We ran r2SCAN on the $\mathrm{Va_{As}}$–$\mathrm{H_{i}}$ pair in zinc-blende AlAs (Cs geometry, charge q = -1) and found that its minimum H-Al bond distance at the defect in the 64-site cell with one k-point is 1.639 angstrom and its total spin moment m$_{spin}$ is 1 μ_B.